Simulation summary

Q: What does HSE06 + spin-orbit coupling give for the interface of Al0.5In0.5As with In0.6875Al0.3125As0.375P0.625, strained to In0.75Al0.25P (001)?
A: The conduction band discontinuity ΔEc (positive if higher in In0.6875Al0.3125As0.375P0.625) is 0.002 eV, the valence band discontinuity ΔEv (positive if higher in Al0.5In0.5As) is 0.181 eV, the computed energy gap of Al0.5In0.5As is 1.485 eV and the computed energy gap of In0.6875Al0.3125As0.375P0.625 is 1.669 eV.

Task: estimate the r2SCAN+rVV10 with HSE06 band edges result for the Mo(110)/SrF2(111) interface.
Answer: ΦBn 2.70 eV

Task: estimate the r2SCAN+rVV10 with dielectric-dependent hybrid r2SCAN band edges result for tetragonal AgInTe2(001) covered by tetragonal CdZnTe2(001) [zincblende (100)], fit 4 (remark: not checked against measurements).
Answer: valence band discontinuity ΔEv (positive if higher in CdZnTe2) -0.33 eV and conduction band discontinuity ΔEc (positive if higher in CdZnTe2) 0.56 eV

Q: What does r²SCAN give for LuB2 on H-terminated diamond(110)?
A: The γ_int is 1.50 J m-2.

Task: estimate the r2SCAN+rVV10 result for the In(101)/MgWO4(−111) interface.
Answer: interfacial separation 2.05 Å

Q: What does r2SCAN+rVV10 give for a monoclinic Al2O3(100)/cubic ZnTe(110) junction?
A: The work of separation per unit area is 0.21 J m-2, the minimum distance across the interface d_min is 3.23 Å and the interface dipole potential step ΔV is 0.10 eV.

Q: What does r2SCAN+rVV10 give for a rhombohedral PdCoO2(0001)/rhombohedral MgB9N(0001) junction?
A: The minimum distance across the interface d_min is 2.19 Å and the interface dipole potential step ΔV is 0.40 eV.

Q: What does r2SCAN+rVV10 with HSE06 band edges give for the TaN(100)/monolayer WSSe (Se side down) contact (remark: this method failed a lab check: a barrier's change between two contacts, against spectra)?
A: The ΦBn is 0.433 eV and the ΦBp is 1.497 eV.

Task: estimate the r²SCAN result for the 3C-SiC(001)/BeCu interface.
Answer: γ_int 2.09 J m-2

Q: What does r2SCAN+rVV10 give for the In(101)/HfSiO4(100) interface (remark: this method failed a lab check: a work of adhesion's change between two substrates)?
A: The interface separation energy is 0.56 J m-2, the adhesion energy Wad (capped at twice the metal's surface energy) is 0.56 J m-2 and the contact angle is 85 °.

Task: estimate the r²SCAN result for the InAlAs2(001)/YSi interface.
Answer: γ_int -0.11 J m-2

Task: estimate the a dielectric-dependent hybrid + spin-orbit coupling result for the interface of LaAlO3 with LaGaO3, strained to LaAlO3 (001) (remark: this method failed a lab check: barrier for electrons).
Answer: conduction band discontinuity ΔEc (positive if higher in LaGaO3) -0.193 eV

Q: What does r2SCAN+rVV10 with HSE06 band edges give for a monoclinic CuAl(001)/rhombohedral LaCuO2(01-12) stack (remark: this method failed a lab check: a barrier's change between two metals on one substrate)?
A: The ΦBn is 0.98 eV and the ΦBp is 2.84 eV.

Task: estimate the r2SCAN+rVV10 result for a cubic FeCo(110)/cubic Mo(110) junction.
Answer: work of separation per unit area 5.09 J m-2, minimum distance across the interface d_min 2.55 Å and V_CPD 0.51 eV

Task: estimate the r2SCAN+rVV10 result for a tetragonal TaTe4(100)/orthorhombic YCuS2(100) junction.
Answer: minimum distance across the interface d_min 3.15 Å and interface dipole potential step ΔV -0.51 eV

Task: estimate the r2SCAN+rVV10 result for CoAl(110) on HfC(110) (rock salt structure).
Answer: interfacial separation 1.97 Å

Task: estimate the r2SCAN+rVV10 result for I4/mcm Ta5Si3(101) on Pna21 ZnGeN2(010).
Answer: minimum distance across the interface d_min 2.04 Å and interface dipole potential step ΔV -0.38 eV

Task: estimate the r2SCAN+rVV10 result for a rhombohedral PtCoO2(01-12)/monoclinic Ag2SiS3(001) junction.
Answer: minimum distance across the interface d_min 2.35 Å and interface dipole potential step ΔV 0.09 eV

Q: What does r2SCAN+rVV10 give for C2221 Y3TaO7(010) on P-43m Cu3TaS4(100)?
A: The minimum distance across the interface d_min is 1.96 Å.

Task: estimate the r2SCAN+rVV10 with HSE06 band edges result for tetragonal HfSiO4(100) covered by rhombohedral GeTe(11-20).
Answer: valence band discontinuity ΔEv (positive if higher in GeTe) 4.56 eV and conduction band discontinuity ΔEc (positive if higher in GeTe) -2.03 eV

Q: What does r²SCAN give for the Ge(111)/WRh3 interface?
A: The γ_int is 0.02 J m-2.

Task: estimate the r2SCAN+rVV10 result for a hexagonal WS2(0001)/orthorhombic PdF4(100) junction.
Answer: work of separation per unit area 0.68 J m-2, minimum distance across the interface d_min 2.66 Å and interface dipole potential step ΔV -4.74 eV

Task: estimate the r2SCAN+rVV10 result for a hexagonal Zr2N2S(0001)/tetragonal SrHBr(001) junction.
Answer: work of separation per unit area 0.27 J m-2, minimum distance across the interface d_min 3.30 Å and interface dipole potential step ΔV 0.29 eV

Q: What does a dielectric-dependent hybrid + spin-orbit coupling give for YSc0.25In0.75O3/KTaO3 on SrTiO3(001) (remark: this method failed a lab check: barrier for electrons)?
A: The conduction band discontinuity ΔEc (positive if higher in KTaO3) is -2.020 eV.

Q: What does r²SCAN give for the Cd2SeTe(001)/AuGa2 interface?
A: The γ_int is 0.60 J m-2.

Task: estimate the r²SCAN result for Nb3Te on AlSb(001).
Answer: γ_int 0.41 J m-2

Task: estimate the r2SCAN+rVV10 with HSE06 band edges result for a tetragonal SrGa4(112)/orthorhombic MgB4(101) stack (remark: this method failed a lab check: a barrier's change between two metals on one substrate).
Answer: ΦBn 1.04 eV and ΦBp -0.37 eV

Q: What does r²SCAN give for the InGaP2(001)/HfGe2 interface?
A: The γ_int is -0.07 J m-2.

Q: What does r2SCAN+rVV10 with HSE06 band edges give for tetragonal PbTiO3(100) covered by rhombohedral MoS2(0001)?
A: The valence band discontinuity ΔEv (positive if higher in MoS2) is 0.11 eV and the conduction band discontinuity ΔEc (positive if higher in MoS2) is -1.34 eV.

Task: estimate the r2SCAN+rVV10 with HSE06 band edges result for the Cu3Au(111)/La2O3(0001) interface.
Answer: ΦBn 2.45 eV

Q: What does r2SCAN with HSE06 band edges give for crystalline W3TaC4 on amorphous ZrO2 with 2 O/nm² between them (remark: a learned potential made the glass; doubtful)?
A: The ΦBp is 3.259 eV.

Task: estimate the r2SCAN+rVV10 result for a rhombohedral Ni3Se2(10-11)/trigonal Sc2C(0001) junction.
Answer: work of separation per unit area 2.99 J m-2, minimum distance across the interface d_min 2.57 Å and V_CPD 0.39 eV